Ta4NbW (space group C2/m), +1.6% biaxial strain in the (010) plane, other dimensions held / DFT (PBEsol) (remark: without LO-TO splitting) / top optical phonon 197 cm-1
tetragonal Mn2AlPb (space group I4mm), on the lattice of Mn2AlGe / DFT (PBEsol) / lowest optical phonon at the zone centre (negative if imaginary) 79.45 cm⁻¹
tetragonal Ti8Mo2NiPt (space group I4/mmm) / HSE03 / volume 15.6 Å³/atom
CsBe4P3 (space group P4/mmm), -1% uniaxial strain along [100] / DFT (r2SCAN) (remark: doubtful) / static permittivity 14.6
monoclinic ordered In0.5Al0.25Ga0.25S (space group C2) / DFT (r2SCAN) / energy of formation -0.83 eV/atom
tetragonal KLi2SbS4 (space group I-42m), +4.5% shear strain between [110] and [001] / DFT (PBEsol) / computed band gap 1.96 eV
IrPS (space group Pmn21) / PET-OMat-S+D3(BJ) (machine-learned potential) / bulk modulus 195 GPa
tetragonal LaMnCoP2 (space group I-4m2) / hybrid DFT (HSE06) / volume 15.5 Å³/atom
PbZn3S2Se2 (space group Cmm2) / PBEsol+D3 / volume 22.4 Å³/atom
rhombohedral RaPtBr6 (space group R-3m) / PBE0-1/3 / volume 33.3 Å³/atom
monoclinic AgHg2InSe3S (space group Cm) / HISS+SOC / hole mass (harmonic mean over directions) 0.222 m_e / energy of mixing from AgHg2InS4 and AgHg2InSe4 in the Cm structure 13.89 meV/atom
orthorhombic MgRhPtAu (space group Pmmm) / DFT (r2SCAN) / density 13.95 g/cm³ / mean distance to the nearest neighbour 2.776 Å / lattice constant a 3.900 Å / lattice constant b 3.953 Å / lattice constant c 4.009 Å / mean distance from the Mg site to its 12 nearest neighbours 2.796 Å
Si5C4Ge (space group I-4) / DFT (PBEsol) / energy of formation 0.01 eV/atom
orthorhombic K2Na2HfTe4 (space group C222) / DFT (PBEsol) / energy of formation -0.86 eV/atom
rhombohedral LiBiSSe (space group R3m) / SCAN+rVV10 / hole mass (harmonic mean over directions) 0.835 m_e
monoclinic Fr2Ag3I2Br3 (space group C2/m) / DFT (r2SCAN) / density 5.625 g/cm³ / mean distance to the nearest neighbour 2.949 Å / lattice constant a 16.37 Å / lattice constant b 4.886 Å / lattice constant c 10.33 Å / β of the conventional cell 115.5 °
rhombohedral CoPdGe4 (space group R-3m), -1% biaxial strain in the (0001) plane / r2SCAN+rVV10 / density of states within about 0.2 eV of the Fermi level 0.322 states/eV per atom / energy relative to the unstrained cell 0.686 meV/atom / mean in-plane stress, positive in tension -0.092 GPa
ZrV2C2 (space group R-3m) / HSEsol / volume 11.3 Å³/atom
tetragonal ZrTa3Ge2 (space group I4mm) / PET-MAD-S 1.6 (machine-learned potential) / volume 17.8 Å³/atom
trigonal NiAgIn2 (space group P-3m1) / BEEF-vdW / computed band gap 0.00 eV
Y2AsPSe8 (space group C2) / r2SCAN+D3(BJ) (remark: without LO-TO splitting) / top optical phonon 444 cm-1
cubic Cs2KCuF6 (space group Fm-3m), -2.4% biaxial strain in the (111) plane / r2SCAN+rVV10 / largest spin moment on one atom 1.232 μB / energy relative to the unstrained cell 4.500 meV/atom / mean in-plane stress, positive in tension -1.756 GPa
karrooite (MgTi2O5) (space group Cmcm) / HSE06+BSE / binding energy of the lowest direct exciton 0.724 eV / energy of the lowest bright exciton 3.986 eV / refractive index at 589 nm with excitons 2.250; vs measured: refractive index = 2.19 (at 589 nm, middle principal value)
monoclinic KClF2 (space group C2/m) / DFT (r2SCAN) / volume 21.2 Å³/atom
FeBi2 (space group Pnnm) / BEEF-vdW / computed band gap 0.00 eV
tetragonal RbCl2F (space group P4/mmm), -0.5% uniaxial strain along [100] / DFT (PBEsol) / lowest optical phonon at the zone centre (negative if imaginary) 47.16 cm⁻¹
trigonal InSb3N2As2 (space group P3m1) / DFT (PBEsol) (remark: doubtful: it relaxed to a cell whose proportions differ from the given one's by over 8%) / energy of formation 0.42 eV/atom
trigonal Ru2NiAl3 (space group P-3m1), at 7.5 GPa / HSE12s / computed band gap 0.00 eV
Sc2PdAg (space group P4/mmm) / DFT (PBEsol) / elastic constant C13 92.65 GPa / elastic constant C33 128.4 GPa / elastic constant C44 44.01 GPa / Drude plasma energy (mean over directions) 5.910 eV / Drude plasma energy (in the basal plane) 5.973 eV / Drude plasma energy (along c) 5.782 eV
tetragonal ZrV5C6 (space group P4/mmm) / hybrid DFT (HSE06) (remark: doubtful: it includes the strain energy of another functional's geometry) / energy of formation -0.50 eV/atom
tetragonal Ga2Se2Te (space group I4_1md) / r2SCANh / computed smallest direct gap 2.777 eV
orthorhombic Ba2Zn (space group Amm2) / DFT (LDA) (remark: doubtful: it includes the strain energy of another functional's geometry) / energy of formation 0.01 eV/atom